Calculated properties

formula, functional, remark, result
gas-phase reaction Ti(CH2Ph)Cl3 → TiCl3 + CH2Ph, a collision-limit estimate on PBE0-D3(BJ), not checked against measurements, log10 of an upper bound on the high-pressure rate constant in s⁻¹ (200 °C) 0.3; log10 of an upper bound on the high-pressure rate constant in s⁻¹ (300 °C) 3.6; log10 of an upper bound on the high-pressure rate constant in s⁻¹ (400 °C) 6.0
overall reaction TiF4 (g) + 3SiH3CH3 (g) → TiSi2 (s) + SiF4 (g) + 3H2 (g) + 3CH4 (g), RPBE//rev-vdW-DF2, "this method missed its lab check, putting depositions too far uphill", electronic reaction energy -1.48 eV; reaction free energy with each gas at 1 bar (200 °C) -2.59 eV; reaction free energy with each gas at 1 bar (300 °C) -2.83 eV; reaction free energy with each gas at 1 bar (400 °C) -3.08 eV